DFT results

We ran r2SCAN ΔSCF on r2SCAN+rVV10 geometries on a surface Zn atom (bonded to 3 O, and to N of the adsorbate; 1.6 Å below the adsorbate-free surface's top heavy atom) beside intact adsorbed HNMe2 on bare a-InGaZnO₄ surface (θ = 0.86 nm⁻²) (remark: its lab check passed, but had no case like this; one small patch, and a learned potential made the glass; its calibration, in a metal, may not carry over) and found that its core-level Zn 2p3/2 binding energy (from the vacuum level of the adsorbate-free surface, calibrated to one measured line) is 1027.33 eV.